Relaxed structures from a DFT study of Pd on Mo's site at the ⟨100⟩ edge dislocation in Mo (Im-3m)

They can include metastable forms and reference structures, such as a clean host or a free molecule. Learned potentials proposed many of the starting structures, and made any amorphous part.

The defect in the dipole's cell (Mo587Pd), relaxed in PBEsol with the first 378 atoms held:
588
Lattice="33.1361 0 0 0.0801 30.9729 2.2131 0 0 8.8525" pbc="T T T"
Mo 2.434 0.115 2.214
Mo 5.752 0.269 2.214
Mo 12.323 0.321 2.215
Mo 9.05 0.395 2.215
Mo 17.471 2.063 2.214
Mo 0.67 2.172 2.214
Mo 3.99 2.324 2.214
Mo 14.122 2.3 2.215
Mo 7.349 2.524 2.214
Mo 10.694 2.629 2.215
Mo 19.206 4.133 2.215
Mo 28.83 4.128 2.214
Mo 15.973 4.303 2.215
Mo 32.056 4.253 2.214
Mo 2.166 4.386 2.214
Mo 5.458 4.538 2.214
Mo 12.685 4.525 2.216
Mo 8.857 4.796 2.215
Mo 24.039 6.228 2.215
Mo 20.884 6.273 2.215
Mo 27.196 6.273 2.215
Mo 17.724 6.394 2.215
Mo 30.359 6.372 2.214
Mo 0.39 6.494 2.215
Mo 3.573 6.622 2.215
Mo 11.289 6.626 2.218
Mo 14.548 6.554 2.215
Mo 6.757 6.777 2.215
Mo 19.416 8.543 2.215
Mo 22.511 8.459 2.215
Mo 25.614 8.457 2.215
Mo 28.721 8.528 2.214
Mo 31.82 8.642 2.214
Mo 16.344 8.687 2.215
Mo 1.76 8.773 2.214
Mo 13.34 8.846 2.216
Mo 4.787 8.926 2.214
Mo 7.712 9.121 2.216
Mo 10.466 9.086 2.216
Mo 21.018 10.728 2.215
Mo 24.078 10.677 2.214
Mo 27.144 10.715 2.214
Mo 30.202 10.817 2.214
Mo 17.98 10.856 2.215
Mo 0.104 10.951 2.214
Mo 14.979 11.032 2.215
Mo 3.113 11.105 2.214
Mo 12.019 11.245 2.215
Mo 6.087 11.284 2.215
Mo 9.059 11.44 2.216
Mo 22.566 12.93 2.214
Mo 25.606 12.921 2.214
Mo 19.54 13.039 2.215
Mo 28.644 13.005 2.214
Mo 31.664 13.139 2.214
Mo 16.539 13.212 2.215
Mo 1.531 13.295 2.214
Mo 13.554 13.409 2.215
Mo 4.524 13.46 2.214
Mo 7.526 13.598 2.215
Mo 10.556 13.59 2.215
Mo 30.127 15.33 2.214
Mo 18.055 15.391 2.215
Mo 33.128 15.487 2.214
Mo 2.993 15.645 2.214
Mo 15.066 15.583 2.214
Mo 6.005 15.781 2.215
Mo 9.036 15.83 2.215
Mo 12.066 15.757 2.214
Mo 1.456 17.835 2.215
Mo 13.58 17.935 2.214
Mo 4.477 17.969 2.215
Mo 10.555 18.044 2.214
Mo 7.514 18.054 2.215
Mo 2.918 20.157 2.215
Mo 12.102 20.246 2.214
Mo 5.977 20.26 2.215
Mo 9.043 20.297 2.214
Mo 4.4 22.446 2.214
Mo 7.506 22.517 2.214
Mo 10.61 22.515 2.213
Mo 2.761 24.602 2.214
Mo 5.925 24.702 2.214
Mo 9.081 24.747 2.214
Mo 12.236 24.702 2.214
Mo 4.29 26.847 2.214
Mo 7.504 26.938 2.214
Mo 10.705 26.945 2.214
Mo 2.599 28.945 2.214
Mo 5.874 29.08 2.214
Mo 12.366 29.101 2.214
Mo 9.124 29.161 2.214
Mo 0.778 0.038 4.427
Mo 4.091 0.192 4.427
Mo 13.983 0.196 4.428
Mo 7.407 0.346 4.428
Mo 10.68 0.395 4.428
Mo 32.161 2.1 4.427
Mo 2.322 2.247 4.427
Mo 15.801 2.174 4.428
Mo 5.661 2.414 4.427
Mo 12.339 2.514 4.428
Mo 9 2.595 4.428
Mo 20.811 4.069 4.428
Mo 27.222 4.077 4.428
Mo 17.583 4.215 4.428
Mo 30.44 4.188 4.428
Mo 0.538 4.319 4.428
Mo 14.342 4.405 4.428
Mo 3.791 4.456 4.427
Mo 7.144 4.661 4.428
Mo 10.455 4.899 4.429
Mo 22.459 6.238 4.428
Mo 25.615 6.241 4.428
Mo 19.301 6.326 4.428
Mo 28.774 6.317 4.427
Mo 31.938 6.432 4.428
Mo 16.128 6.475 4.428
Mo 1.97 6.557 4.427
Mo 12.932 6.615 4.43
Mo 5.148 6.69 4.428
Mo 8.415 6.878 4.427
Mo 24.06 8.447 4.428
Mo 20.96 8.493 4.428
Mo 27.167 8.486 4.428
Mo 17.872 8.609 4.428
Mo 30.271 8.582 4.427
Mo 0.225 8.705 4.427
Mo 3.281 8.844 4.428
Mo 14.824 8.769 4.429
Mo 11.86 8.926 4.429
Mo 6.259 9.002 4.428
Mo 9.098 9.301 4.43
Mo 22.546 10.692 4.428
Mo 25.611 10.685 4.427
Mo 19.496 10.786 4.428
Mo 28.675 10.76 4.427
Mo 16.474 10.94 4.428
Mo 31.725 10.88 4.427
Mo 1.613 11.026 4.427
Mo 13.495 11.123 4.428
Mo 4.602 11.191 4.428
Mo 7.555 11.398 4.428
Mo 10.557 11.389 4.429
Mo 24.086 12.912 4.427
Mo 21.05 12.973 4.428
Mo 27.127 12.953 4.427
Mo 18.036 13.118 4.428
Mo 30.156 13.068 4.427
Mo 0.031 13.216 4.427
Mo 15.046 13.31 4.428
Mo 3.028 13.378 4.427
Mo 6.022 13.54 4.428
Mo 12.062 13.508 4.428
Mo 9.043 13.622 4.428
Mo 31.628 15.407 4.428
Mo 16.56 15.487 4.427
Mo 1.492 15.567 4.427
Mo 4.498 15.715 4.428
Mo 13.567 15.676 4.427
Mo 7.518 15.821 4.428
Mo 10.553 15.811 4.428
Mo 33.089 17.759 4.428
Mo 2.965 17.906 4.428
Mo 15.084 17.856 4.427
Mo 5.994 18.022 4.428
Mo 12.071 18.002 4.427
Mo 9.035 18.062 4.428
Mo 1.396 20.094 4.428
Mo 4.446 20.214 4.428
Mo 13.624 20.189 4.427
Mo 7.51 20.289 4.427
Mo 10.575 20.283 4.427
Mo 2.85 22.392 4.428
Mo 5.954 22.488 4.427
Mo 9.06 22.527 4.427
Mo 12.161 22.481 4.427
Mo 4.346 24.657 4.427
Mo 7.506 24.734 4.427
Mo 10.661 24.736 4.427
Mo 2.68 26.786 4.427
Mo 5.898 26.898 4.427
Mo 12.31 26.905 4.427
Mo 9.107 26.956 4.427
Mo 0.96 28.874 4.427
Mo 4.24 29.016 4.427
Mo 14.005 29.014 4.428
Mo 7.503 29.132 4.427
Mo 10.745 29.151 4.428
Mo 2.434 0.115 6.641
Mo 5.753 0.269 6.64
Mo 12.323 0.321 6.641
Mo 9.05 0.395 6.641
Mo 17.471 2.063 6.641
Mo 0.67 2.172 6.641
Mo 3.99 2.324 6.64
Mo 14.122 2.3 6.641
Mo 7.349 2.524 6.641
Mo 10.694 2.629 6.641
Mo 19.206 4.133 6.641
Mo 28.83 4.128 6.641
Mo 15.973 4.303 6.641
Mo 32.056 4.253 6.641
Mo 2.166 4.386 6.641
Mo 5.458 4.538 6.64
Mo 12.685 4.525 6.642
Mo 8.857 4.797 6.641
Mo 24.039 6.228 6.641
Mo 20.884 6.273 6.641
Mo 27.196 6.273 6.641
Mo 17.724 6.394 6.641
Mo 30.359 6.372 6.64
Mo 0.39 6.494 6.641
Mo 3.573 6.622 6.641
Mo 11.289 6.626 6.643
Mo 14.548 6.554 6.642
Mo 6.757 6.777 6.641
Mo 19.416 8.543 6.641
Mo 22.511 8.459 6.641
Mo 25.614 8.457 6.641
Mo 28.721 8.528 6.641
Mo 31.82 8.642 6.64
Mo 16.344 8.687 6.642
Mo 1.76 8.773 6.64
Mo 13.34 8.846 6.643
Mo 4.787 8.926 6.641
Mo 7.712 9.121 6.642
Mo 10.466 9.086 6.643
Mo 21.018 10.728 6.641
Mo 24.078 10.677 6.641
Mo 27.144 10.715 6.64
Mo 30.202 10.817 6.64
Mo 17.98 10.856 6.641
Mo 0.104 10.951 6.64
Mo 14.979 11.032 6.641
Mo 3.113 11.105 6.64
Mo 12.019 11.245 6.641
Mo 6.087 11.284 6.641
Mo 9.059 11.44 6.642
Mo 22.566 12.93 6.641
Mo 25.606 12.921 6.64
Mo 19.54 13.039 6.641
Mo 28.644 13.005 6.64
Mo 31.664 13.139 6.64
Mo 16.539 13.212 6.641
Mo 1.531 13.295 6.64
Mo 13.554 13.409 6.641
Mo 4.524 13.46 6.64
Mo 7.526 13.598 6.641
Mo 10.556 13.59 6.641
Mo 30.127 15.33 6.64
Mo 18.055 15.391 6.641
Mo 33.128 15.487 6.64
Mo 2.993 15.645 6.641
Mo 15.066 15.583 6.64
Mo 6.005 15.781 6.641
Mo 9.036 15.83 6.641
Mo 12.066 15.757 6.641
Mo 1.456 17.835 6.641
Mo 13.58 17.935 6.64
Mo 4.477 17.969 6.641
Mo 10.555 18.044 6.64
Mo 7.514 18.054 6.641
Mo 2.918 20.157 6.641
Mo 12.102 20.246 6.64
Mo 5.977 20.26 6.641
Mo 9.043 20.297 6.64
Mo 4.4 22.446 6.641
Mo 7.506 22.517 6.64
Mo 10.61 22.515 6.64
Mo 2.761 24.602 6.641
Mo 5.925 24.702 6.64
Mo 9.081 24.747 6.64
Mo 12.236 24.702 6.64
Mo 4.29 26.847 6.64
Mo 7.504 26.938 6.64
Mo 10.705 26.945 6.64
Mo 2.599 28.945 6.64
Mo 5.874 29.08 6.64
Mo 12.366 29.101 6.641
Mo 9.124 29.161 6.64
Mo 0.778 0.038 8.854
Mo 4.091 0.192 8.854
Mo 13.983 0.196 8.854
Mo 7.407 0.346 8.854
Mo 10.68 0.395 8.855
Mo 32.161 2.1 8.854
Mo 2.322 2.247 8.854
Mo 15.801 2.174 8.855
Mo 5.661 2.414 8.854
Mo 12.339 2.514 8.855
Mo 9 2.595 8.855
Mo 20.811 4.069 8.854
Mo 27.222 4.077 8.854
Mo 17.583 4.215 8.854
Mo 30.44 4.188 8.854
Mo 0.538 4.319 8.854
Mo 14.341 4.405 8.855
Mo 3.791 4.456 8.854
Mo 7.144 4.661 8.855
Mo 10.456 4.897 8.856
Mo 22.459 6.238 8.855
Mo 25.615 6.241 8.855
Mo 19.301 6.326 8.855
Mo 28.774 6.317 8.854
Mo 31.938 6.432 8.855
Mo 16.128 6.475 8.855
Mo 1.97 6.557 8.854
Mo 12.932 6.615 8.857
Mo 5.148 6.69 8.855
Mo 8.415 6.878 8.854
Mo 24.06 8.447 8.855
Mo 20.96 8.493 8.855
Mo 27.167 8.486 8.854
Mo 17.872 8.609 8.855
Mo 30.271 8.582 8.854
Mo 0.225 8.705 8.854
Mo 3.281 8.844 8.854
Mo 14.824 8.769 8.856
Mo 11.86 8.926 8.856
Mo 6.259 9.002 8.855
Mo 9.098 9.301 8.856
Mo 22.546 10.692 8.854
Mo 25.611 10.685 8.854
Mo 19.496 10.786 8.855
Mo 28.675 10.76 8.854
Mo 16.474 10.94 8.855
Mo 31.725 10.88 8.854
Mo 1.613 11.026 8.854
Mo 13.495 11.123 8.855
Mo 4.602 11.192 8.854
Mo 7.555 11.398 8.854
Mo 10.557 11.389 8.855
Mo 24.086 12.912 8.854
Mo 21.05 12.973 8.854
Mo 27.127 12.953 8.854
Mo 18.036 13.118 8.855
Mo 30.156 13.068 8.854
Mo 0.031 13.216 8.854
Mo 15.046 13.31 8.855
Mo 3.028 13.378 8.854
Mo 6.022 13.54 8.855
Mo 12.062 13.508 8.855
Mo 9.043 13.622 8.855
Mo 31.628 15.407 8.854
Mo 16.56 15.487 8.854
Mo 1.492 15.567 8.854
Mo 4.498 15.715 8.855
Mo 13.567 15.676 8.854
Mo 7.518 15.821 8.855
Mo 10.553 15.811 8.854
Mo 33.089 17.759 8.855
Mo 2.965 17.906 8.854
Mo 15.084 17.856 8.854
Mo 5.994 18.022 8.855
Mo 12.071 18.002 8.854
Mo 9.035 18.062 8.854
Mo 1.396 20.094 8.855
Mo 4.446 20.214 8.854
Mo 13.624 20.189 8.854
Mo 7.51 20.289 8.854
Mo 10.575 20.283 8.854
Mo 2.85 22.392 8.854
Mo 5.954 22.488 8.854
Mo 9.06 22.527 8.854
Mo 12.161 22.481 8.854
Mo 4.346 24.657 8.854
Mo 7.506 24.734 8.854
Mo 10.661 24.736 8.853
Mo 2.68 26.786 8.854
Mo 5.898 26.898 8.854
Mo 12.31 26.905 8.854
Mo 9.107 26.956 8.854
Mo 0.96 28.874 8.854
Mo 4.24 29.016 8.854
Mo 14.005 29.014 8.854
Mo 7.503 29.132 8.854
Mo 10.745 29.151 8.854
Mo 15.675 0.062 2.215
Mo 24.003 1.816 2.215
Mo 20.757 1.889 2.214
Mo 27.246 1.886 2.215
Mo 30.518 2.025 2.214
Mo 22.419 4.032 2.215
Mo 25.62 4.035 2.215
Mo 24.085 15.147 2.213
Mo 21.058 15.219 2.214
Mo 27.115 15.195 2.212
Mo 22.57 17.39 2.209
Mo 25.595 17.38 2.212
Mo 28.598 17.512 2.212
Mo 19.568 17.56 2.212
Mo 31.591 17.678 2.215
Mo 16.581 17.762 2.214
Mo 24.073 19.552 2.201
Mo 21.105 19.712 2.211
Mo 27.044 19.682 2.219
Mo 18.142 19.935 2.214
Mo 30.012 19.865 2.214
Mo 33.018 20.024 2.216
Mo 15.14 20.118 2.214
Mo 22.671 21.849 2.199
Mo 25.444 21.832 2.229
Mo 28.345 22.05 2.217
Mo 19.789 22.109 2.214
Mo 31.362 22.201 2.215
Mo 1.302 22.333 2.215
Mo 16.778 22.286 2.213
Mo 13.707 22.432 2.214
Mo 26.324 24.205 2.179
Mo 21.814 24.26 2.206
Mo 29.548 24.348 2.214
Mo 18.579 24.413 2.216
Mo 32.728 24.481 2.216
Mo 15.402 24.58 2.214
Mo 24.069 26.142 2.165
Mo 20.477 26.43 2.223
Mo 27.654 26.41 2.213
Mo 30.947 26.586 2.215
Mo 1.061 26.721 2.214
Mo 17.169 26.668 2.216
Mo 13.922 26.841 2.214
Mo 22.407 28.397 2.224
Mo 25.729 28.403 2.201
Mo 29.112 28.637 2.214
Mo 19.016 28.679 2.215
Mo 32.442 28.801 2.214
Mo 15.658 28.908 2.215
Mo 24.073 30.579 2.215
Mo 20.79 30.688 2.22
Mo 27.355 30.686 2.215
Mo 17.441 30.912 2.215
Mo 30.676 30.854 2.215
Mo 22.381 1.834 4.428
Mo 25.621 1.834 4.428
Mo 19.114 1.969 4.425
Mo 28.877 1.953 4.427
Mo 24.017 4.02 4.428
Mo 22.569 15.165 4.427
Mo 25.603 15.155 4.427
Mo 19.555 15.296 4.428
Mo 28.623 15.257 4.427
Mo 24.081 17.357 4.427
Mo 27.101 17.431 4.427
Mo 21.062 17.462 4.427
Mo 30.095 17.594 4.428
Mo 18.076 17.66 4.427
Mo 22.575 19.577 4.426
Mo 25.568 19.574 4.427
Mo 19.63 19.838 4.427
Mo 28.524 19.778 4.427
Mo 31.51 19.948 4.428
Mo 16.647 20.032 4.427
Mo 24.024 21.69 4.426
Mo 21.267 22.01 4.425
Mo 26.861 21.969 4.427
Mo 29.836 22.129 4.428
Mo 18.298 22.195 4.426
Mo 32.894 22.27 4.428
Mo 15.249 22.365 4.427
Mo 24.672 24.125 4.427
Mo 20.191 24.321 4.426
Mo 27.926 24.279 4.427
Mo 31.133 24.419 4.427
Mo 1.177 24.543 4.427
Mo 17.001 24.498 4.427
Mo 13.822 24.649 4.427
Mo 22.506 26.169 4.428
Mo 25.929 26.305 4.428
Mo 29.306 26.507 4.428
Mo 18.822 26.562 4.427
Mo 32.577 26.655 4.427
Mo 15.545 26.758 4.427
Mo 24.089 28.353 4.427
Mo 20.756 28.503 4.427
Mo 27.433 28.537 4.428
Mo 30.786 28.721 4.428
Mo 17.33 28.797 4.427
Mo 22.44 30.606 4.427
Mo 25.709 30.606 4.427
Mo 19.129 30.792 4.427
Mo 29.017 30.769 4.428
Mo 32.338 30.933 4.427
Mo 15.674 0.061 6.641
Mo 24.003 1.816 6.641
Mo 20.756 1.889 6.64
Mo 27.246 1.887 6.641
Mo 30.516 2.023 6.641
Mo 22.419 4.034 6.641
Mo 25.62 4.035 6.641
Mo 24.085 15.147 6.641
Mo 21.058 15.219 6.641
Mo 27.115 15.195 6.641
Mo 22.57 17.391 6.644
Mo 25.595 17.379 6.642
Mo 28.598 17.512 6.643
Mo 19.568 17.56 6.641
Mo 31.591 17.678 6.641
Mo 16.581 17.762 6.64
Mo 21.105 19.712 6.642
Mo 27.044 19.681 6.635
Mo 18.142 19.935 6.64
Mo 30.012 19.865 6.641
Mo 33.018 20.024 6.641
Mo 15.14 20.118 6.64
Mo 25.443 21.832 6.624
Mo 28.345 22.049 6.638
Mo 19.789 22.109 6.637
Mo 31.362 22.201 6.64
Mo 1.301 22.333 6.64
Mo 16.778 22.286 6.64
Mo 13.707 22.432 6.64
Mo 21.817 24.262 6.644
Mo 29.548 24.347 6.641
Mo 18.579 24.413 6.637
Mo 32.728 24.481 6.639
Mo 15.402 24.58 6.64
Mo 20.476 26.43 6.63
Mo 27.655 26.41 6.642
Mo 30.947 26.585 6.64
Mo 1.061 26.721 6.64
Mo 17.168 26.668 6.638
Mo 13.922 26.841 6.641
Mo 22.407 28.396 6.63
Mo 29.113 28.637 6.641
Mo 19.015 28.679 6.639
Mo 32.442 28.8 6.641
Mo 15.658 28.908 6.64
Mo 24.072 30.579 6.639
Mo 20.79 30.688 6.634
Mo 27.355 30.686 6.641
Mo 17.441 30.913 6.639
Mo 30.676 30.854 6.64
Mo 24.073 19.551 6.652
Mo 22.671 21.847 6.653
Mo 26.325 24.204 6.676
Mo 24.076 26.142 6.691
Mo 25.729 28.404 6.655
Mo 22.381 1.833 8.853
Mo 25.621 1.834 8.854
Mo 19.114 1.969 8.856
Mo 28.877 1.952 8.855
Mo 24.017 4.02 8.854
Mo 22.569 15.168 8.854
Mo 25.603 15.157 8.853
Mo 19.555 15.298 8.854
Mo 28.623 15.258 8.853
Mo 24.081 17.363 8.853
Mo 27.099 17.441 8.853
Mo 21.065 17.469 8.853
Mo 30.094 17.595 8.854
Mo 18.075 17.661 8.853
Mo 22.593 19.626 8.853
Mo 25.558 19.606 8.853
Mo 19.631 19.837 8.853
Mo 28.521 19.783 8.853
Mo 31.51 19.948 8.854
Mo 16.648 20.032 8.853
Mo 24.085 21.868 8.852
Mo 21.27 22.006 8.852
Mo 26.882 21.963 8.853
Mo 29.851 22.121 8.854
Mo 18.297 22.194 8.852
Mo 32.899 22.27 8.854
Mo 15.248 22.365 8.853
Mo 20.167 24.309 8.853
Mo 27.996 24.265 8.854
Pd 24.072 24.414 8.854
Mo 31.148 24.414 8.854
Mo 1.18 24.543 8.853
Mo 17 24.499 8.853
Mo 13.822 24.649 8.853
Mo 22.155 26.291 8.851
Mo 26.018 26.262 8.853
Mo 29.324 26.511 8.854
Mo 18.819 26.565 8.853
Mo 32.578 26.655 8.854
Mo 15.547 26.759 8.854
Mo 24.064 28.358 8.854
Mo 27.441 28.538 8.854
Mo 20.701 28.553 8.853
Mo 30.788 28.726 8.854
Mo 17.328 28.799 8.854
Mo 22.439 30.604 8.854
Mo 25.707 30.607 8.854
Mo 19.122 30.8 8.853
Mo 29.015 30.772 8.854
Mo 32.337 30.933 8.854
